Calculated properties

With HSE, we obtain for the yttrium 3d5/2 core state in BiY2O2 [#139] a Fermi-level-referenced binding energy (BE) of 156.05 eV.